{"compound": "Sc5InN6", "space_group": "Cmmm", "method": "MACE-MPA-0 (machine-learned potential)", "bulk modulus K [GPa]": 187}
{"compound": "Pb3ZrTi2O9", "space_group": "Pm, monoclinic", "system": "neutral Zr-on-Pb antisite (Zr_Pb) (4-fold site), 30-atom supercell, referenced to the pure elements", "method": "revPBE", "remark": "doubtful: it includes the strain energy of another functional's geometry", "formation energy [eV]": -2.5}
{"compound": "TaNbP2", "space_group": "Cm, monoclinic", "method": "r2SCAN", "cell length a [Å]": 11.90, "lattice constant b [Å]": 3.326, "lattice parameter c [Å]": 10.01}
{"compound": "Nb5VSn2", "space_group": "P-4m2, tetragonal", "method": "AM05", "formation energy per atom [eV/atom]": -0.2}